Relaxed structures from a DFT study of a free-standing (-111) film of 6 cation layers cut from monoclinic (P21/c) Hf0.5Zr0.5O2; Hf and Zr in alternate planes, with 2 H2O taken up on each face, doped with 2 Y for Hf and 1 O vacancy per 44 Å² cell

They can include metastable forms, forms that only their symmetry keeps from distorting, and reference structures, such as a clean host or a free molecule. Many lattices were held, and may come from another functional. Learned potentials proposed many of the starting structures, and made any amorphous part.

A film (8 H, 10 Hf, 51 O, 2 Y and 12 Zr atoms), relaxed in r2SCAN+rVV10:
83
Lattice="6.7262 0 0 3.2387 6.5365 0 0 0 35.1" pbc="T T F"
H 1.462 0.771 7.019
H 4.934 0.203 7.225
H 3.711 1.185 7.25
O 4.72 1.144 7.308
O 2.119 1.206 7.568
H 8.28 3.478 7.811
O 8.344 4.332 8.269
O 5.443 3.612 8.832
O 6.764 0.081 8.989
Zr 3.517 4.501 9.364
Hf 5.271 1.58 9.473
O 3.317 2.458 9.492
Zr 1.957 0.901 9.641
O 7.153 6.496 9.637
Hf 6.933 4.507 9.955
O 7.223 2.331 10.243
O 5.026 5.443 10.533
O 8.911 4.609 10.851
O 5.055 1.848 11.497
O 2.246 1.155 11.901
O 6.742 4.273 12.08
Zr 6.997 2.052 12.398
O 0.083 0.016 12.583
Hf 5.254 5.687 12.691
O 3.97 4.092 12.931
Zr 8.729 5.004 12.864
Hf 3.756 2.073 13.086
O 7.217 6.418 13.428
O 1.781 2.997 13.632
O 5.69 2.184 13.982
O 5.041 6.059 14.688
O 8.987 5.277 15.064
O 3.514 1.859 15.237
Zr 6.995 6.191 15.583
O 6.809 4.148 15.682
Hf 2.022 3.263 15.823
Zr 5.5 2.596 15.985
O 7.457 1.694 16.113
Hf 3.752 6.208 16.272
O 3.99 4.013 16.569
O 5.272 0.588 16.794
O 5.692 6.301 17.167
O 8.531 3.663 17.814
O 5.751 2.872 18.209
O 3.513 5.992 18.41
Zr 3.77 3.787 18.715
O 3.576 1.747 18.853
Hf 5.513 0.864 18.989
Zr 2.262 0.201 19.171
O 7.46 5.829 19.28
Hf 7.248 3.8 19.407
O 7.472 1.613 19.733
O 5.277 4.717 19.947
O 2.457 3.906 20.283
O 5.303 1.223 20.996
O 2.506 0.476 21.393
O 7.01 3.577 21.554
Zr 7.228 1.38 21.911
O 3.593 5.872 22.047
Hf 5.519 4.984 22.128
Zr 2.272 4.325 22.283
O 4.207 3.406 22.385
Hf 4.046 1.388 22.604
O 7.463 5.739 22.842
O 2.035 2.31 23.129
O 5.971 1.529 23.513
O 5.38 5.132 24.181
O 2.407 4.62 24.441
O 3.725 1.073 24.719
Zr 7.254 5.467 24.981
Zr 2.207 2.529 25.236
Y 5.664 1.962 25.711
O 7.155 3.563 25.66
Y 3.99 5.406 25.827
O 1.031 1.064 25.927
O 3.751 3.219 26.375
O 8.649 6.291 26.545
O 6.029 5.627 26.883
H 2.647 0.003 27.163
H 8.141 6.136 27.349
H 4.813 3.047 27.922
H 6.239 3.576 27.939
O 5.734 2.759 28.081

A film (8 H, 10 Hf, 51 O, 2 Y and 12 Zr atoms), relaxed in r2SCAN+rVV10:
83
Lattice="6.7262 0 0 3.2387 6.5365 0 0 0 35.5" pbc="T T F"
H 1.609 0.669 7.005
H 5.085 0.122 7.22
H 3.855 1.095 7.237
O 4.865 1.062 7.297
O 2.266 1.106 7.554
H 8.414 3.418 7.793
O 8.482 4.268 8.256
O 5.582 3.542 8.819
O 0.175 0.009 8.979
Zr 3.657 4.43 9.351
Hf 5.409 1.509 9.46
O 3.454 2.385 9.468
Zr 2.096 0.829 9.627
O 7.294 6.426 9.636
Hf 7.072 4.437 9.944
O 7.362 2.261 10.229
O 5.166 5.372 10.521
O 2.326 4.53 10.84
O 5.193 1.788 11.483
O 2.386 1.089 11.888
O 6.882 4.205 12.069
Zr 7.138 1.984 12.385
O 3.46 6.484 12.561
Hf 5.394 5.62 12.677
O 4.111 4.026 12.928
Zr 8.869 4.937 12.852
Hf 3.895 2.005 13.074
O 7.356 6.352 13.413
O 1.92 2.93 13.62
O 5.831 2.107 13.97
O 5.179 6.007 14.674
O 9.125 5.217 15.05
O 3.652 1.795 15.226
O 6.946 4.083 15.65
Zr 7.134 6.128 15.569
Hf 2.16 3.202 15.811
Zr 5.637 2.536 15.969
O 0.873 1.634 16.114
Hf 3.892 6.145 16.256
O 4.126 3.952 16.551
O 5.411 0.527 16.779
O 5.834 6.218 17.157
O 1.936 3.635 17.796
O 5.887 2.822 18.188
O 3.649 5.936 18.396
Zr 3.908 3.732 18.699
O 3.708 1.685 18.801
Hf 5.649 0.811 18.962
Zr 2.396 0.144 19.157
O 7.608 5.781 19.3
Hf 7.374 3.75 19.391
O 0.879 1.564 19.707
O 5.412 4.665 19.93
O 2.598 3.801 20.27
O 5.428 1.245 20.962
O 2.648 0.442 21.37
O 7.134 3.557 21.542
Zr 7.358 1.35 21.882
O 3.718 5.835 21.925
Zr 2.398 4.312 22.236
Hf 5.651 4.968 22.151
O 4.362 3.391 22.461
Hf 4.172 1.356 22.556
O 7.618 5.717 22.837
O 2.162 2.291 23.061
O 6.119 1.421 23.503
O 5.47 5.361 24.164
O 2.593 4.572 24.385
O 3.785 1.102 24.663
Zr 7.459 5.488 25.004
Zr 2.394 2.607 25.132
O 7.263 3.478 25.37
Y 5.674 1.958 25.652
Y 4.084 5.442 25.823
O 3.908 3.264 26.289
O 8.817 6.381 26.271
O 1.333 1.165 26.357
O 6.165 5.37 26.884
H 1.064 1.532 27.211
H 6.431 6.104 27.445
H 6.373 3.847 27.578
O 6.331 2.893 27.897
H 5.579 2.871 28.495

A film (8 H, 10 Hf, 51 O, 2 Y and 12 Zr atoms), relaxed in r2SCAN+rVV10:
83
Lattice="6.7262 0 0 3.2387 6.5365 0 0 0 35.1" pbc="T T F"
H 1.558 0.678 6.996
H 5.032 0.128 7.213
H 3.802 1.103 7.232
O 4.812 1.067 7.294
O 2.214 1.116 7.547
H 8.363 3.419 7.789
O 8.43 4.269 8.252
O 5.531 3.545 8.813
O 0.124 0.012 8.972
Zr 3.605 4.433 9.345
Hf 5.358 1.512 9.455
O 3.403 2.388 9.464
Zr 2.044 0.832 9.621
O 7.242 6.429 9.629
Hf 7.02 4.439 9.938
O 7.31 2.263 10.223
O 5.114 5.375 10.516
O 2.275 4.533 10.834
O 5.14 1.792 11.477
O 2.333 1.092 11.882
O 6.83 4.207 12.063
Zr 7.085 1.987 12.379
O 3.408 6.487 12.553
Hf 5.341 5.623 12.671
Zr 8.816 4.94 12.846
O 4.06 4.029 12.924
Hf 3.842 2.008 13.068
O 7.303 6.356 13.406
O 1.868 2.933 13.615
O 5.779 2.108 13.965
O 5.125 6.015 14.666
O 9.072 5.222 15.043
O 3.599 1.8 15.219
O 6.893 4.087 15.637
Zr 7.082 6.133 15.561
Hf 2.107 3.207 15.806
Zr 5.584 2.543 15.962
O 0.821 1.64 16.115
Hf 3.838 6.149 16.249
O 4.071 3.958 16.543
O 5.358 0.533 16.771
O 5.781 6.216 17.148
O 1.88 3.651 17.79
O 5.832 2.834 18.18
O 3.595 5.943 18.388
Zr 3.852 3.741 18.695
O 3.651 1.693 18.775
Hf 5.593 0.821 18.948
Zr 2.342 0.155 19.144
O 7.556 5.792 19.299
Hf 7.321 3.76 19.385
O 0.821 1.573 19.691
O 5.36 4.675 19.919
O 2.543 3.794 20.272
O 5.363 1.281 20.944
O 2.596 0.458 21.352
O 7.08 3.575 21.54
Zr 7.295 1.353 21.857
O 3.652 5.842 21.88
Hf 5.596 4.989 22.129
Zr 2.345 4.326 22.242
Hf 4.12 1.383 22.549
O 4.307 3.414 22.461
O 7.574 5.744 22.829
O 2.086 2.286 23.045
O 6.061 1.402 23.48
O 5.394 5.464 24.112
O 2.548 4.55 24.409
O 3.76 1.195 24.674
Zr 7.38 5.525 24.974
Zr 2.194 2.535 25.095
O 7.106 3.545 25.239
Y 5.686 1.929 25.655
Y 4.007 5.598 25.763
O 1.118 1.213 26.094
O 8.695 6.365 26.286
O 3.738 3.308 26.481
O 6.043 5.413 26.853
H 3.841 3.103 27.416
H 6.324 6.124 27.435
H 6.169 3.932 27.578
O 6.054 2.979 27.884
H 6.935 2.657 28.104

A film (8 H, 10 Hf, 51 O, 2 Y and 12 Zr atoms), relaxed in r2SCAN+rVV10:
83
Lattice="6.7262 0 0 3.2387 6.5365 0 0 0 35.3" pbc="T T F"
H 1.616 0.83 7.023
H 5.087 0.269 7.231
H 3.861 1.248 7.257
O 4.871 1.209 7.316
O 2.272 1.266 7.573
H 8.43 3.545 7.817
O 8.495 4.398 8.277
O 5.594 3.677 8.837
O 0.189 0.146 8.995
Zr 3.668 4.566 9.37
Hf 5.422 1.645 9.479
O 3.467 2.522 9.496
O 4.066 0.024 9.646
Zr 2.108 0.965 9.646
Hf 7.084 4.572 9.962
O 7.374 2.396 10.249
O 5.178 5.507 10.54
O 2.337 4.671 10.858
O 5.206 1.916 11.502
O 2.398 1.221 11.907
O 6.894 4.338 12.087
Zr 7.15 2.117 12.404
O 0.235 0.081 12.585
Hf 5.406 5.753 12.697
O 4.123 4.157 12.944
Zr 8.881 5.07 12.87
Hf 3.908 2.137 13.092
O 7.368 6.483 13.433
O 1.933 3.063 13.638
O 5.843 2.241 13.988
O 5.192 6.134 14.694
O 9.138 5.347 15.069
O 3.665 1.925 15.243
Zr 7.146 6.258 15.589
O 6.959 4.213 15.671
Hf 2.173 3.332 15.827
Zr 5.65 2.664 15.988
O 0.885 1.763 16.129
Hf 3.903 6.275 16.277
O 4.139 4.081 16.569
O 5.423 0.656 16.8
O 5.845 6.351 17.177
O 1.948 3.76 17.812
O 5.9 2.948 18.207
O 3.66 6.065 18.415
Zr 3.921 3.861 18.714
O 3.722 1.814 18.826
Hf 5.66 0.939 18.989
Zr 2.408 0.275 19.178
O 7.619 5.908 19.318
Hf 7.388 3.875 19.406
O 0.89 1.691 19.73
O 5.425 4.793 19.944
O 2.608 3.932 20.281
O 5.443 1.362 20.993
O 2.66 0.571 21.392
O 7.15 3.68 21.56
Zr 7.37 1.471 21.911
O 3.727 5.96 21.956
Hf 5.666 5.091 22.152
Zr 2.409 4.43 22.25
O 4.367 3.513 22.455
Hf 4.189 1.481 22.594
O 7.63 5.846 22.855
O 2.173 2.405 23.097
O 6.146 1.567 23.547
O 5.488 5.434 24.162
O 2.561 4.667 24.39
O 3.822 1.23 24.701
Zr 7.442 5.614 25.027
Zr 2.394 2.721 25.168
O 7.279 3.632 25.582
Y 5.726 2.064 25.736
Y 4.069 5.517 25.789
O 1.322 1.268 26.299
O 3.925 3.369 26.312
O 8.84 6.434 26.296
H 1.975 0.824 26.882
O 6.098 5.807 26.852
H 6.484 5.254 27.537
H 5.288 0.815 27.896
O 5.402 1.748 28.183
H 4.515 2.115 28.277

A film (8 H, 10 Hf, 51 O, 2 Y and 12 Zr atoms), relaxed in r2SCAN+rVV10:
83
Lattice="6.7262 0 0 3.2387 6.5365 0 0 0 35" pbc="T T F"
H 1.534 0.889 7
H 4.988 0.251 7.174
H 3.788 1.258 7.229
O 4.796 1.194 7.278
O 2.19 1.318 7.557
H 8.397 3.433 7.811
O 8.443 4.301 8.249
O 5.532 3.605 8.81
O 0.135 0.091 8.952
Zr 3.607 4.504 9.339
Hf 5.364 1.578 9.451
O 3.414 2.468 9.527
Zr 2.049 0.907 9.621
O 7.229 6.496 9.558
Hf 7.024 4.512 9.923
O 7.314 2.334 10.234
O 5.116 5.45 10.504
O 8.988 4.67 10.812
O 5.159 1.771 11.48
O 2.338 1.13 11.885
O 6.836 4.267 12.047
Zr 7.087 2.039 12.38
O 0.187 0.016 12.65
Hf 5.349 5.667 12.674
O 4.042 4.069 12.816
Zr 8.825 4.988 12.834
Hf 3.855 2.061 13.058
O 7.315 6.396 13.429
O 1.874 2.987 13.603
O 5.767 2.276 13.943
O 5.16 5.884 14.689
O 9.079 5.207 15.052
O 3.619 1.817 15.197
Zr 7.093 6.137 15.572
Hf 2.123 3.195 15.793
O 7.517 1.617 15.913
O 6.93 4.116 15.867
Zr 5.6 2.526 15.982
Hf 3.846 6.159 16.252
O 4.085 3.951 16.588
O 5.368 0.53 16.796
O 5.766 6.466 17.114
O 1.962 3.261 17.818
O 5.832 2.696 18.215
O 3.63 5.907 18.368
Zr 3.857 3.651 18.722
O 7.507 5.692 19.036
Zr 2.358 0.125 19.14
Hf 5.636 0.692 19.078
O 3.779 1.65 19.289
Hf 7.373 3.673 19.348
O 0.794 1.522 19.804
O 5.39 4.643 19.87
O 2.522 4.006 20.173
O 5.669 0.331 21.204
O 2.431 0.25 21.324
O 7.095 3.453 21.473
Zr 0.68 1.323 22.016
Zr 5.594 4.792 22.005
O 4.247 3.415 22.153
Y 2.291 4.469 22.303
Y 4.061 1.271 22.63
O 2.109 2.28 23.199
O 4.122 5.917 23.184
O 7.04 5.493 23.345
O 6.055 1.726 23.526
O 2.363 4.547 24.561
O 3.892 1.09 24.996
Hf 3.982 5.621 25.224
Hf 2.459 2.605 25.318
O 4.508 3.611 25.337
Zr 7.442 5.52 25.38
O 1.103 1.087 25.461
Zr 5.885 1.984 25.544
O 7.266 3.515 25.887
O 9.054 6.396 26.229
O 5.673 5.695 26.596
H 2.403 0.073 26.929
O 2.844 2.414 27.355
O 5.358 2.425 27.749
H 4.338 2.415 27.769
H 5.585 3.364 27.801
H 2.137 2.48 28

A film (8 H, 10 Hf, 51 O, 2 Y and 12 Zr atoms), relaxed in r2SCAN+rVV10:
83
Lattice="6.7262 0 0 3.2387 6.5365 0 0 0 35.1" pbc="T T F"
H 1.516 0.907 7.015
H 4.969 0.254 7.176
H 3.776 1.267 7.238
O 4.784 1.197 7.284
O 2.174 1.333 7.573
H 8.395 3.417 7.83
O 8.436 4.289 8.263
O 5.523 3.598 8.82
O 0.127 0.084 8.96
Zr 3.599 4.498 9.352
Hf 5.355 1.571 9.461
O 3.406 2.462 9.546
Zr 2.041 0.901 9.634
O 7.219 6.488 9.561
Hf 7.015 4.505 9.933
O 7.304 2.326 10.247
O 5.108 5.443 10.516
O 8.979 4.668 10.824
O 5.15 1.76 11.492
O 2.329 1.122 11.897
O 6.827 4.26 12.059
Zr 7.077 2.031 12.392
O 0.178 0.008 12.664
Hf 5.34 5.659 12.686
O 4.033 4.061 12.828
Zr 8.815 4.98 12.847
Hf 3.846 2.053 13.071
O 7.305 6.388 13.442
O 1.864 2.979 13.616
O 5.758 2.267 13.956
O 5.151 5.876 14.702
O 9.069 5.199 15.066
O 3.609 1.808 15.21
Zr 7.083 6.129 15.586
Hf 2.114 3.187 15.807
O 7.508 1.608 15.929
O 6.92 4.108 15.88
Zr 5.591 2.518 15.996
Hf 3.837 6.15 16.266
O 4.076 3.942 16.601
O 5.359 0.521 16.812
O 5.757 6.454 17.13
O 1.953 3.256 17.833
O 5.823 2.69 18.23
O 3.62 5.896 18.383
Zr 3.848 3.642 18.736
Hf 5.627 0.683 19.094
O 7.498 5.682 19.058
Zr 2.348 0.116 19.156
O 3.771 1.641 19.302
Hf 7.365 3.662 19.366
O 0.784 1.512 19.819
O 5.378 4.634 19.889
O 2.515 3.989 20.192
O 5.662 0.321 21.221
O 2.419 0.247 21.339
O 7.084 3.442 21.492
Zr 0.668 1.315 22.04
Zr 5.588 4.79 22.021
O 4.243 3.414 22.194
Y 2.282 4.466 22.318
Y 4.049 1.264 22.648
O 2.094 2.273 23.219
O 4.134 5.917 23.217
O 7.044 5.492 23.348
O 6.041 1.695 23.556
O 2.368 4.543 24.567
O 3.873 1.089 25.017
Hf 2.442 2.607 25.334
Hf 3.977 5.619 25.258
O 4.49 3.601 25.419
Zr 7.436 5.516 25.387
O 1.081 1.092 25.511
Zr 5.862 2.003 25.57
O 7.244 3.521 25.866
O 9.047 6.361 26.272
O 5.682 5.723 26.592
H 2.392 0.111 26.886
O 2.779 2.498 27.387
O 5.219 2.045 27.765
H 4.22 2.294 27.777
H 2.06 2.607 28.012
H 5.273 1.137 28.085

A film (8 H, 10 Hf, 51 O, 2 Y and 12 Zr atoms), relaxed in r2SCAN+rVV10:
83
Lattice="6.7262 0 0 3.2387 6.5365 0 0 0 35.1" pbc="T T F"
H 1.526 0.932 7.004
H 4.985 0.295 7.174
H 3.785 1.302 7.226
O 4.793 1.239 7.275
O 2.185 1.36 7.559
H 8.392 3.48 7.813
O 8.438 4.348 8.25
O 5.527 3.652 8.812
O 0.13 0.137 8.952
Zr 3.603 4.551 9.341
Hf 5.359 1.624 9.451
O 3.409 2.514 9.527
O 3.986 0.005 9.559
Zr 2.045 0.953 9.622
Hf 7.019 4.558 9.925
O 7.309 2.379 10.236
O 5.112 5.496 10.507
O 8.984 4.716 10.815
O 5.153 1.819 11.482
O 2.333 1.176 11.889
O 6.831 4.314 12.049
Zr 7.081 2.086 12.383
O 0.181 0.062 12.651
Hf 5.344 5.713 12.677
O 4.037 4.115 12.82
Zr 8.82 5.034 12.838
Hf 3.85 2.107 13.062
O 7.309 6.442 13.433
O 1.868 3.034 13.608
O 5.762 2.321 13.947
O 5.155 5.93 14.693
O 9.074 5.253 15.057
O 3.614 1.862 15.202
Zr 7.087 6.183 15.577
Hf 2.118 3.241 15.799
O 7.512 1.662 15.92
O 6.925 4.162 15.872
Zr 5.596 2.571 15.988
Hf 3.841 6.204 16.258
O 4.08 3.996 16.592
O 5.363 0.574 16.804
O 5.762 6.51 17.122
O 1.959 3.305 17.826
O 5.827 2.742 18.222
O 3.625 5.948 18.375
Zr 3.853 3.694 18.728
Zr 2.351 0.17 19.15
Hf 5.634 0.735 19.088
O 7.502 5.734 19.054
O 3.778 1.693 19.307
Hf 7.371 3.712 19.361
O 0.787 1.565 19.811
O 5.381 4.685 19.881
O 2.523 4.038 20.188
O 5.672 0.371 21.214
O 2.409 0.3 21.329
O 7.085 3.491 21.482
Zr 7.394 1.369 22.044
Zr 5.595 4.848 22.009
O 4.253 3.472 22.211
Y 2.289 4.519 22.316
Y 4.046 1.319 22.617
O 2.095 2.33 23.202
O 4.156 5.952 23.235
O 7.072 5.558 23.304
O 6.028 1.765 23.549
O 2.382 4.593 24.565
O 3.866 1.148 24.967
Hf 2.407 2.642 25.33
Zr 7.425 5.58 25.346
Hf 3.962 5.667 25.291
O 1.046 1.121 25.435
Zr 5.821 2.04 25.562
O 4.375 3.606 25.667
O 7.164 3.59 25.687
O 9.013 6.419 26.282
O 5.697 5.803 26.574
H 2.436 0.187 26.904
O 2.387 2.274 27.386
O 6.453 2.041 27.821
H 7.439 2.22 27.793
H 3.031 2.692 27.963
H 6.378 1.119 28.096

A film (8 H, 10 Hf, 51 O, 2 Y and 12 Zr atoms), relaxed in r2SCAN+rVV10:
83
Lattice="6.7262 0 0 3.2387 6.5365 0 0 0 35.2" pbc="T T F"
H 1.532 0.924 7.014
H 4.988 0.286 7.186
H 3.789 1.293 7.24
O 4.797 1.229 7.289
O 2.19 1.352 7.57
H 8.398 3.47 7.824
O 8.444 4.338 8.262
O 5.533 3.642 8.821
O 0.135 0.127 8.963
Zr 3.609 4.541 9.351
Hf 5.365 1.614 9.463
O 3.415 2.504 9.537
Zr 2.05 0.943 9.634
O 7.23 6.532 9.572
Hf 7.024 4.548 9.936
O 7.314 2.369 10.247
O 5.117 5.486 10.518
O 8.989 4.705 10.825
O 5.158 1.811 11.493
O 2.338 1.167 11.9
O 6.836 4.304 12.06
Zr 7.086 2.076 12.394
O 0.186 0.052 12.661
Hf 5.349 5.704 12.688
O 4.043 4.106 12.833
Zr 8.825 5.024 12.847
Hf 3.855 2.097 13.073
O 7.314 6.432 13.443
O 1.873 3.024 13.619
O 5.768 2.308 13.959
O 5.159 5.925 14.703
O 9.078 5.245 15.067
O 3.618 1.853 15.213
Zr 7.093 6.174 15.587
Hf 2.122 3.233 15.809
O 7.518 1.654 15.936
O 6.929 4.153 15.877
Zr 5.6 2.563 15.999
Hf 3.845 6.195 16.268
O 4.085 3.988 16.601
O 5.367 0.565 16.814
O 5.767 6.498 17.133
O 1.962 3.309 17.837
O 5.829 2.74 18.232
O 3.629 5.937 18.386
Zr 3.858 3.688 18.739
Hf 5.639 0.729 19.096
O 7.506 5.726 19.069
Zr 2.355 0.162 19.158
O 3.782 1.686 19.316
Hf 7.375 3.703 19.375
O 0.795 1.562 19.811
O 5.384 4.678 19.899
O 2.53 4.02 20.207
O 5.68 0.37 21.209
O 2.402 0.299 21.335
O 7.084 3.478 21.501
Zr 5.608 4.852 22.024
Zr 7.396 1.364 22.055
O 4.272 3.474 22.256
Y 2.296 4.512 22.332
Y 4.036 1.32 22.611
O 2.085 2.335 23.213
O 7.116 5.587 23.271
O 4.202 5.953 23.277
O 6.017 1.661 23.566
O 2.395 4.61 24.583
O 3.819 1.138 24.996
Zr 7.432 5.6 25.316
Hf 3.965 5.682 25.325
Hf 2.382 2.658 25.366
O 1.074 1.111 25.535
O 7.091 3.582 25.495
Zr 5.799 2.014 25.558
O 4.341 3.565 25.73
O 9.002 6.441 26.291
O 5.708 5.608 26.574
H 5.667 4.696 26.906
O 2.135 2.909 27.409
O 6.4 2.249 27.798
H 7.387 2.524 27.779
H 2.854 3.06 28.025
H 6.387 1.367 28.186

A film (8 H, 10 Hf, 51 O, 2 Y and 12 Zr atoms), relaxed in r2SCAN+rVV10:
83
Lattice="6.7262 0 0 3.2387 6.5365 0 0 0 35" pbc="T T F"
H 1.55 0.911 7.009
H 5.005 0.271 7.181
H 3.807 1.279 7.236
O 4.815 1.214 7.285
O 2.207 1.339 7.566
H 8.416 3.452 7.821
O 8.462 4.32 8.259
O 5.55 3.624 8.82
O 0.154 0.11 8.96
Zr 3.626 4.523 9.349
Hf 5.382 1.596 9.46
O 3.432 2.487 9.537
Zr 2.068 0.926 9.629
O 7.246 6.515 9.566
Hf 7.042 4.53 9.932
O 7.332 2.352 10.244
O 5.135 5.468 10.514
O 9.006 4.691 10.822
O 5.177 1.788 11.49
O 2.356 1.147 11.896
O 6.854 4.285 12.056
Zr 7.104 2.057 12.391
O 0.205 0.034 12.662
Hf 5.367 5.684 12.684
O 4.06 4.086 12.825
Zr 8.843 5.005 12.845
Hf 3.873 2.078 13.069
O 7.332 6.412 13.44
O 1.891 3.005 13.614
O 5.785 2.294 13.954
O 5.178 5.899 14.7
O 9.096 5.223 15.064
O 3.636 1.832 15.208
Zr 7.11 6.152 15.584
Hf 2.14 3.211 15.806
O 7.534 1.632 15.925
O 6.947 4.132 15.88
Zr 5.617 2.541 15.995
Hf 3.863 6.173 16.264
O 4.102 3.966 16.598
O 5.385 0.544 16.81
O 5.784 6.483 17.127
O 1.981 3.274 17.832
O 5.846 2.713 18.227
O 3.647 5.916 18.38
Zr 3.874 3.663 18.735
Hf 5.656 0.704 19.093
O 7.523 5.703 19.059
Zr 2.372 0.14 19.154
O 3.801 1.663 19.321
Hf 7.391 3.68 19.368
O 0.808 1.537 19.812
O 5.402 4.655 19.889
O 2.544 4.004 20.196
O 5.7 0.335 21.214
O 2.42 0.27 21.331
O 7.104 3.459 21.49
Zr 5.62 4.824 22.018
Zr 0.687 1.343 22.052
O 4.277 3.45 22.228
Y 2.311 4.493 22.322
Y 4.06 1.296 22.604
O 2.107 2.302 23.208
O 7.123 5.547 23.275
O 4.21 5.927 23.275
O 6.038 1.709 23.551
O 2.417 4.566 24.571
O 3.86 1.125 24.958
Hf 2.408 2.617 25.342
Hf 3.979 5.638 25.327
Zr 7.443 5.56 25.317
O 1.048 1.096 25.491
Zr 5.814 1.991 25.562
O 7.147 3.572 25.582
O 4.368 3.564 25.738
O 9.013 6.405 26.264
O 5.735 5.752 26.599
H 2.462 0.127 26.949
O 2.333 2.294 27.403
H 7.379 2.24 27.809
O 6.377 2.293 27.824
H 2.977 2.697 27.991
H 6.205 3.235 27.962

A film (8 H, 10 Hf, 51 O, 2 Y and 12 Zr atoms), relaxed in r2SCAN+rVV10:
83
Lattice="6.7262 0 0 3.2387 6.5365 0 0 0 35" pbc="T T F"
H 1.592 0.777 6.993
H 5.063 0.197 7.194
H 3.843 1.182 7.227
O 4.852 1.137 7.286
O 2.249 1.211 7.544
H 8.421 3.449 7.784
O 8.481 4.307 8.235
O 5.573 3.597 8.801
O 0.173 0.061 8.96
Zr 3.654 4.484 9.327
Hf 5.404 1.562 9.452
O 3.453 2.442 9.474
Zr 2.09 0.888 9.617
O 7.285 6.477 9.607
Hf 7.065 4.486 9.921
O 7.354 2.313 10.209
O 5.16 5.428 10.512
O 2.314 4.593 10.809
O 5.194 1.832 11.476
O 2.37 1.146 11.876
O 6.868 4.239 12.044
Zr 7.13 2.031 12.379
O 3.457 6.528 12.571
Hf 5.388 5.67 12.658
Zr 8.85 4.972 12.81
O 4.107 4.069 12.886
Hf 3.894 2.056 13.067
O 7.339 6.401 13.342
O 1.904 2.976 13.611
O 5.847 2.135 13.99
O 5.137 6.002 14.705
O 9.113 5.209 14.987
O 3.665 1.924 15.208
Y 7.164 6.203 15.565
O 6.957 4.065 15.744
Hf 2.157 3.233 15.832
Zr 5.641 2.61 15.996
Zr 3.763 6.169 16.135
O 1.005 1.617 16.178
O 4.114 4.019 16.597
O 5.486 0.647 16.737
O 1.968 3.663 17.856
O 5.845 2.955 18.235
O 4.051 6.069 18.225
O 7.194 5.802 18.624
Zr 3.889 3.841 18.748
Y 5.633 0.789 19.006
O 3.604 1.842 19.05
Zr 2.354 0.287 19.429
Hf 7.311 3.871 19.399
O 0.87 1.71 19.908
O 5.369 4.758 20.097
O 2.472 4.449 20.235
O 5.373 1.084 21.187
O 2.607 0.429 21.489
O 7.139 3.637 21.595
Zr 7.266 1.414 22.031
Hf 5.601 4.961 22.244
O 4.235 3.415 22.28
Zr 2.344 4.353 22.344
O 3.699 5.929 22.319
Hf 4.092 1.413 22.716
O 7.555 5.733 23.047
O 2.13 2.325 23.185
O 5.963 1.8 23.603
O 5.421 5.171 24.265
O 2.567 4.506 24.554
O 3.842 1.105 24.842
Zr 7.378 5.44 25.174
O 1.019 0.94 25.435
Hf 2.382 2.516 25.424
O 7.218 3.461 25.618
Zr 5.792 1.857 25.662
Hf 4.068 5.448 25.705
O 4.254 3.351 26.153
O 8.894 6.35 26.282
O 5.874 5.688 26.827
H 2.657 0.046 27.225
O 2.274 1.979 27.454
H 7.421 2.091 27.86
O 6.413 2.183 27.864
H 2.937 2.402 28.007
H 6.256 3.127 28.001

A film (8 H, 10 Hf, 51 O, 2 Y and 12 Zr atoms), relaxed in r2SCAN+rVV10:
83
Lattice="6.7262 0 0 3.2387 6.5365 0 0 0 34.9" pbc="T T F"
H 1.611 1.071 6.989
H 4.994 0.307 7.084
O 4.852 1.255 7.217
H 3.844 1.361 7.201
O 2.261 1.478 7.569
H 1.811 3.343 7.854
O 8.549 4.234 8.264
O 5.598 3.579 8.789
O 0.244 0.079 8.898
Hf 5.461 1.547 9.396
Zr 3.687 4.486 9.354
O 7.275 6.474 9.416
Zr 2.135 0.887 9.613
O 3.511 2.465 9.651
Hf 7.101 4.498 9.893
O 7.391 2.322 10.213
O 5.203 5.428 10.502
O 9.036 4.819 10.793
O 5.292 1.542 11.427
O 2.353 1.032 11.851
O 6.92 4.21 12.014
Zr 7.154 1.974 12.377
O 4.072 4.024 12.63
Hf 5.445 5.571 12.704
Zr 8.87 4.95 12.826
Hf 3.938 2.017 12.928
O 3.582 6.496 13.092
O 7.357 6.421 13.359
O 1.97 2.957 13.527
O 5.802 2.312 13.809
O 5.547 5.202 14.753
O 3.662 1.777 15.077
O 8.718 5.024 15.094
Zr 7.145 6.323 15.572
Zr 2.262 3.117 15.824
O 0.892 1.745 15.907
Y 5.625 2.686 15.956
Y 3.847 6.114 16.15
O 3.987 3.918 16.662
O 5.356 0.607 16.788
O 5.88 6.255 17.128
O 8.443 3.702 17.723
O 5.8 2.885 18.272
O 3.606 5.996 18.441
O 3.603 1.757 18.791
Zr 3.822 3.805 18.758
Hf 5.582 0.865 18.97
Zr 2.322 0.205 19.156
O 7.521 5.847 19.314
Hf 7.284 3.816 19.414
O 0.813 1.626 19.741
O 5.331 4.727 19.954
O 2.492 3.881 20.28
O 5.344 1.267 20.978
O 2.568 0.47 21.358
O 7.06 3.605 21.568
Zr 7.294 1.395 21.893
O 3.618 5.896 22.025
Hf 5.57 5.007 22.12
Zr 2.312 4.321 22.294
O 4.262 3.44 22.37
Hf 4.063 1.417 22.576
O 7.535 5.755 22.904
O 2.102 2.307 23.097
O 5.973 1.609 23.475
O 5.365 5.354 24.123
O 2.546 4.553 24.452
O 3.817 1.148 24.733
Zr 7.351 5.495 25.043
Hf 2.37 2.557 25.323
O 1.012 0.995 25.437
O 7.162 3.5 25.376
Zr 5.776 1.886 25.52
Hf 4.044 5.495 25.606
O 4.257 3.403 26.004
O 8.863 6.379 26.167
O 5.871 5.682 26.727
H 2.676 0.02 27.152
O 2.235 2.177 27.37
H 7.371 2.247 27.741
O 6.362 2.307 27.713
H 6.166 3.25 27.813
H 2.899 2.614 27.911
